Computed values

formula	symmetry	system	theory	remark	ΔH_soln (at solute saturation) [eV]	volume difference relative to the pure host [Å³ per solute atom]
SrCo₂Ge₂	#139	Sb in dilute solid solution	r2SCAN	it replaces Ge	0.97	9.6